WO3 (P21/c, No. 14), Mg substitutional on W (Mg(W)); HSE (remark: the host's gap is unsure); (1+/1−) thermodynamic transition level above the valence band edge: 1.45 eV; (1+/1−) thermodynamic transition level below the conduction band edge: 1.66 eV